Simulation summary

According to HSE, CdHgMg$_{4}$Se$_{8}$Zn$_{2}$ in Pm has a density of 4.646 g/cm³, a mean distance to the nearest neighbour of 2.547 Å, a lattice constant a of 7.262 Å, a lattice constant b of 4.195 Å, a lattice constant c of 13.97 Å and a β of the conventional cell of 99.99 °.

At the r²SCAN level, As$_{3}$Ga$_{4}$In$_{6}$P$_{3}$Sb$_{4}$ in C222 shows a density of 5.304 g/cm³, a mean distance to the nearest neighbour of 2.558 Å, a lattice constant a of 6.046 Å, a lattice constant b of 30.35 Å, a lattice constant c of 6.048 Å and a mean distance from As to its 4 nearest neighbours of 2.616 Å.

According to GGA-PBEsol, Mn2Co3CuNi2 in Fmmm has a density of 9.142 g/cm³, a mean distance to the nearest neighbour of 2.447 Å, a lattice constant a of 6.860 Å, a lattice constant b of 6.983 Å, a lattice constant c of 7.092 Å and a mean distance from Co to its 12 nearest neighbours of 2.467 Å.

According to GGA-PBEsol, BaSr2Y3Ag3In3 in Imm2 has a density of 6.256 g/cm³, a mean distance to the nearest neighbour of 3.230 Å, a lattice constant a of 5.396 Å, a lattice constant b of 16.15 Å, a lattice constant c of 7.600 Å and a mean distance from Sr to its 8 nearest neighbours of 3.251 Å.

According to r²SCAN, HfO$_{8}$SnZr$_{2}$ in P-42m has a density of 7.538 g/cm³, a mean distance to the nearest neighbour of 2.052 Å, a lattice constant a of 5.125 Å, a lattice constant c of 5.096 Å, a mean distance from Zr to its 8 nearest neighbours of 2.220 Å and a mean distance from Hf to its 8 nearest neighbours of 2.208 Å.

According to r²SCAN, Sr3PdAl3Ge2 in P-62m has a density of 4.764 g/cm³, a mean distance to the nearest neighbour of 2.908 Å, a lattice constant a of 7.222 Å, a lattice constant c of 4.595 Å and a mean distance from Sr to its 15 nearest neighbours of 3.433 Å.

At the r²SCAN level, InLuSc$_{2}$Se$_{8}$Tl$_{4}$ in C2/m shows a density of 7.019 g/cm³, a mean distance to the nearest neighbour of 2.893 Å, a lattice constant a of 13.93 Å, a lattice constant b of 8.037 Å, a lattice constant c of 9.020 Å and a β of the conventional cell of 121.0 °.

According to r²SCAN, Br$_{2}$Pb$_{3}$SeTe in P-1 has a density of 6.395 g/cm³, a mean distance to the nearest neighbour of 3.013 Å, a lattice constant a of 7.742 Å, a lattice constant b of 8.945 Å, a lattice constant c of 9.079 Å and a mean distance from Te to its 5 nearest neighbours of 3.167 Å.